Simulation summary

CoGaSn (space group F-43m), Si substituting for Ga, 1 in 8 | r2SCAN | D(E) averaged from about 0.4 eV below to about 0.4 eV above E_F 0.660 states/eV per atom
CuPtSb (space group Cmce) | PBEsol | Debye temperature from elastic wave velocities 241.6 K
Pb4S3Se (space group P21/m), (010) surface, 4.2 Å film | HSE06 | ionization energy 5.23 eV
Hf₂Se₃Te (space group C2/m), neutral interstitial oxygen atom (Oᵢ), 24-atom supercell, referenced to the pure elements | MACE-MPA-0 (machine-learned potential) (remark: doubtful: it includes the strain energy of another functional's geometry) | defect formation enthalpy ΔH_f -1.79 eV
(110)-oriented MgNb₂Ir₃ surface (space group P4/mmm), 6.2 Å slab | PBEsol | work function Φ 4.48 eV
Nb₃CrAl₂C₂ (space group P3m1) | PBEsol | D(E) averaged from about 0.2 eV below to about 0.2 eV above E_F 0.436 states/eV per atom | polycrystalline shear modulus in the Voigt-Reuss-Hill approximation 122.3 GPa | Young's modulus E in the Hill approximation 301.1 GPa | single-crystal elastic constant C11 335.9 GPa | single-crystal elastic constant C12 97.80 GPa | single-crystal elastic constant C13 126.5 GPa
V2Ru3 (space group I4/mmm), Zr substituting for V, 1 in 10 | PBEsol | D(E) averaged from about 0.4 eV below to about 0.4 eV above E_F 0.904 states/eV per atom
(112̄0)-oriented Nb₄AlSiC₂ surface (space group P6̄m2), 7.8 Å slab | HISS | D(E) averaged from about 0.2 eV below to about 0.2 eV above E_F 0.418 states/eV per atom
ScRuNiSi₂ (space group I4̄m2) | SevenNet-0 (machine-learned potential) | polycrystalline shear modulus in the Voigt-Reuss-Hill approximation 35.77 GPa | Young's modulus E in the Hill approximation 99.38 GPa | single-crystal elastic constant C11 179.8 GPa | single-crystal elastic constant C12 121.2 GPa | single-crystal elastic constant C13 131.0 GPa | single-crystal elastic constant C33 234.8 GPa
CaAg₂O₄ (space group I4₁/a), palladium replacing silver (PdAg), sublattice concentration 1/8 | PBEsol | M_tot per cell 1 μ_B | maximum atom-resolved spin moment 0.395 μ_B
RhPdCuIn (space group F-43m) | PBEsol | D(E) averaged from about 0.4 eV below to about 0.4 eV above E_F 0.348 states/eV per atom
(112̄0)-oriented TiMo₂RuN₄ surface (space group P3̄m1), 7.1 Å slab | r2SCAN | γ_surf 2.24 J m⁻²
Co₅Ni₃Si₄ (space group Pm), antimony replacing silicon (SbSi) (site 4 of 4), sublattice concentration 1/8 | PBEsol | D(E) averaged from about 0.4 eV below to about 0.4 eV above E_F 0.826 states/eV per atom
LaScCu₄ (space group Cmmm) | PBEsol | D(E) averaged from about 0.4 eV below to about 0.4 eV above E_F 0.685 states/eV per atom
Rb2KCu3As2 (space group R-3m), neutral Rb interstitial, 32-atom cell | LDA | computed largest spacing between adjacent energy levels near the Fermi level 1.090 eV | computed HOMO-LUMO gap 0.000 eV
Hf₂Ni₉Sn (space group P4/mmm), neutral nickel vacancy (VNi) (site 1 of 4), periodic cell with 48 atoms | BEEF-vdW | D(E) averaged from about 0.4 eV below to about 0.4 eV above E_F 0.346 states/eV per atom
(110)-oriented Pt₂Ni₃Al₅ surface (space group P2/m), 10.9 Å slab | HSE06 | D(E) averaged from about 0.2 eV below to about 0.2 eV above E_F 0.322 states/eV per atom
Ba₅SrTa₂N₆ (space group Amm2) | SG4 | electron band mass 0.45 m_0
RhPtGe (space group F-43m), neutral Rh-on-Ge antisite, 24-atom cell | PBEsol+DMFT | max. long-lived d moment (PM state) 0.210 μ_B | instantaneous d-shell moment (maximum over sites) 1.290 μ_B
LaAuZnAs2 (space group P3m1), (11-20) surface, 4.3 Å film | PBEsol | ionization energy 4.08 eV
NaIn₂GaF₆ (space group Fm3̄m), neutral gallium-on-sodium antisite defect (GaNa), periodic cell with 40 atoms | r2SCANh | computed largest spacing between adjacent energy levels near the Fermi level 3.249 eV | computed HOMO-LUMO gap 3.249 eV
AuCu3Al2 (space group I41/amd), (001) surface, 17.2 Å film | HSE06 (remark: doubtful: it includes the strain energy of another functional's geometry) | γ_surf 1.65 J m⁻²
InGa4AlSb6 (space group Cm), neutral Sb vacancy (site 1 of 4), 36-atom cell, from the pure elements | r2SCAN (remark: doubtful) | defect formation enthalpy ΔH_f 2.72 eV
(100)-oriented La₂OSe₂ surface (space group Cmc2₁), 4.2 Å slab | PBEsol | E_vac − E_CBM 3.13 eV